Simulation summary

When an O atom (bonded to 2 In and 1 Zn; 2.85 Å from the defect) at interstitial H (charge -1; as a hydroxyl; nearest metals Zn at 2.6 Å, Zn at 2.7 Å, Zn at 2.8 Å, In at 2.9 Å and In at 3.3 Å) in a-InGaZnO4 (cooling rate 270 K/ps) is calculated with HSE06 on r2SCAN geometries (remark: such values missed their lab check; a learned potential made the glass; metals trap two of the electrons, and in HSE06 such forms are almost never as stable as charge +1; includes a lasting rearrangement of the glass), the oxygen-17 quadrupolar coupling C_Q is 4.50 MHz.